Calculated properties

Zr4AlN3 (No. 194) (on the lattice of Ti4AlN3) was studied in PBE, where its density of states within about 0.4 eV of the Fermi level equals 0.220 states/eV per atom. HfZr2NbO8 (No. 115) (+3% biaxial strain in the (110) plane, other dimensions held) was studied in PBEsol (remark: doubtful), where its density of states within about 0.4 eV of the Fermi level equals 0.253 states/eV per atom. W2V2Ge3Si5 (No. 6) was studied in PBEsol, where its density of states within about 0.4 eV of the Fermi level equals 0.324 states/eV per atom. Within PBE, Fe2CoPt (No. 25) (-0.8% biaxial strain in the (001) plane) is found to have a density of states within about 0.4 eV of the Fermi level of 0.709 states/eV per atom, a spin polarisation near the Fermi level of -52.34 % and a largest spin moment on one atom of 2.876 μB. Within PBEsol, Fe9PtNi2 (No. 123) is found to have a density of states within about 0.4 eV of the Fermi level of 1.038 states/eV per atom, a spin polarisation near the Fermi level of -44.43 % and a largest spin moment on one atom of 2.679 μB. Within PBE, HfPb5C3Ge3 (No. 156) (at 8 GPa) is found to have a density of states within about 0.4 eV of the Fermi level of 0.415 states/eV per atom. Within LDA, Hf2CN (No. 6) is found to have a density of states within about 0.4 eV of the Fermi level of 0.224 states/eV per atom. Nb2Mo2S3Se5 (No. 156) was studied in LDA (remark: doubtful), where its density of states within about 0.4 eV of the Fermi level equals 0.381 states/eV per atom. Pt4S3Se5 (No. 156) was studied in MS2, where its density of states within about 0.4 eV of the Fermi level equals 0.158 states/eV per atom. Within LDA (VWN), Ru3RhAl4 (No. 123) (P4/mmm order with 33% unlike pairs) (remark: doubtful) is found to have a density of states within about 0.4 eV of the Fermi level of 0.610 states/eV per atom. Sb (No. 64) was studied in LDA, where its density of states within about 0.4 eV of the Fermi level equals 0.266 states/eV per atom and its highest zone-centre vibration of the computed cell equals 156.1 cm⁻¹. Hf9W4S (P63/mmc) (+2% biaxial strain in the (0001) plane, other dimensions held) was studied in PBEsol, where its density of states within about 0.4 eV of the Fermi level equals 0.831 states/eV per atom and its mean in-plane stress, positive in tension equals 5.874 GPa. Si8C5Ge3 (No. 6) (at 5 GPa) was studied in TPSS, where its density of states within about 0.4 eV of the Fermi level equals 0.181 states/eV per atom. Mo4S2Se3Te3 (No. 6) (+0.75% uniaxial strain along [100]) was studied in LDA, where its density of states within about 0.4 eV of the Fermi level equals 0.383 states/eV per atom. Hf2Ti3Mo3N8 (No. 6) (at 15 GPa) was studied in r2SCAN, where its density of states within about 0.4 eV of the Fermi level equals 0.353 states/eV per atom. Ru2Co2Cu3Al7 (No. 99) was studied in r2SCAN, where its density of states within about 0.4 eV of the Fermi level equals 0.335 states/eV per atom, its spin polarisation near the Fermi level equals 1.28 % and its largest spin moment on one atom equals 0.719 μB. Within PBEsol, Sr3Ru2O5Br2 (No. 139) (-3% biaxial strain in the (001) plane) is found to have a density of states within about 0.4 eV of the Fermi level of 0.560 states/eV per atom, an energy relative to the unstrained cell of 10.94 meV/atom and a mean in-plane stress, positive in tension of -4.177 GPa. WMo5N6 (No. 12) was studied in PBE, where its density of states within about 0.4 eV of the Fermi level equals 0.456 states/eV per atom. Within r2SCAN, NiCo2Se4 (No. 227) (-1% biaxial strain in the (001) plane) is found to have a density of states within about 0.4 eV of the Fermi level of 0.464 states/eV per atom. InSb (No. 59) was studied in PBE+D3(BJ), where its density of states within about 0.4 eV of the Fermi level equals 0.452 states/eV per atom. Within PBEsol, Ti4V3MoN4 (No. 25) (-3% biaxial strain in the (010) plane) is found to have a density of states within about 0.4 eV of the Fermi level of 0.601 states/eV per atom, an energy relative to the unstrained cell of 36.32 meV/atom and a mean in-plane stress, positive in tension of -17.84 GPa. Within r2SCAN, AgInS2 (No. 31) is found to have a density of states within about 0.4 eV of the Fermi level of 0.054 states/eV per atom and an energy relative to the I-42d order of 82.96 meV/atom. Within GFN1-xTB (tight binding), W2MoReS8 (No. 156) (remark: doubtful: it relaxed to a cell whose proportions differ from the given one's by over 8%) is found to have a density of states within about 0.4 eV of the Fermi level of 0.212 states/eV per atom. Within LDA, Si6C5Ge (No. 156) (at 3 GPa) is found to have a density of states within about 0.4 eV of the Fermi level of 0.141 states/eV per atom. Hf3Ta3BC5 (No. 8) (+1.6% biaxial strain in the (001) plane) was studied in vdW-DF-cx, where its density of states within about 0.4 eV of the Fermi level equals 0.271 states/eV per atom. MoSi3C4 (No. 8) (-2% uniaxial strain along [001]) was studied in GFN1-xTB (tight binding) (remark: doubtful: the average over energy may be far from the value at the Fermi level itself, and can even change the other way), where its density of states within about 0.4 eV of the Fermi level equals 0.204 states/eV per atom. Cr5Te8 (No. 12) (-1% biaxial strain in the (001) plane) was studied in PBE, where its density of states within about 0.4 eV of the Fermi level equals 0.323 states/eV per atom, its spin polarisation near the Fermi level equals 18.31 % and its largest spin moment on one atom equals 3.300 μB. Within r2SCAN, ThCoZn4 (No. 63) is found to have a density of states within about 0.4 eV of the Fermi level of 0.667 states/eV per atom. RuCuAl2 (No. 65) (-1.5% biaxial strain in the (100) plane) was studied in optB88-vdW, where its density of states within about 0.4 eV of the Fermi level equals 0.294 states/eV per atom. BaSr2Nb3O9 (No. 123) (-2.25% biaxial strain in the (001) plane) was studied in rev-vdW-DF2 (remark: doubtful), where its density of states within about 0.4 eV of the Fermi level equals 0.235 states/eV per atom and its energy relative to the unstrained cell equals 17.11 meV/atom. WV2ReS8 (P-6m2) was studied in PBE+D3(BJ), where its density of states within about 0.4 eV of the Fermi level equals 0.500 states/eV per atom, its spin polarisation near the Fermi level equals -6.09 % and its largest spin moment on one atom equals 0.474 μB. Pt8GeSi7 (Pm) was studied in r2SCAN, where its density of states within about 0.4 eV of the Fermi level equals 0.236 states/eV per atom.